Simulation summary

With PW91, we obtain for PbSn in R-3m (starting from the CuPt-type structure) (remark: doubtful: it includes the strain energy of another functional's geometry) a relative total energy (P4/mmm phase taken as zero) of -101.7 meV per atom.